Calculated properties

At the r²SCAN+U level, 6H-Ba<sub>3</sub>Cr<sub>2</sub>MoO<sub>9</sub> (at 300 K) shows a lattice thermal conductivity within one 100 nm grain (a) of 3.8 W/(m K), a lattice thermal conductivity within one 100 nm grain (b) of 3.8 W/(m K) and a lattice thermal conductivity within one 100 nm grain (c) of 4.3 W/(m K). At the DFT (r2SCAN) level, CuPtWO<sub>6</sub> (Pc) (at 600 K) shows a lattice thermal conductivity of 4.0 W/(m K), an isotopically pure lattice thermal conductivity of 4.0 W/(m K), a lattice thermal conductivity in 100 nm grains of 3.1 W/(m K), a lattice thermal diffusivity of 1.1 mm²/s, an isochoric heat capacity of 3.49 MJ/(m³ K) and a heat capacity weighted anharmonic linewidth percent of frequency of 3.2.